DFT results

r2SCAN shifted to the HSE06 gap run on trigonal CsNaCeF6 in P-31c finished: n(E ⊥ c) at 589 nm = 1.44, index of refraction for c-polarized light (589 nm) = 1.43